First-principles data

According to SevenNet-0 (machine-learned potential), MgPd2Ga (P4/mmm) has a volume of 15.6 Å³/atom.

According to SCAN+rVV10, InGaAsSb (Pmn2_1) (remark: doubtful: it includes the strain energy of another functional's geometry) has a formation energy of -0.19 eV/atom.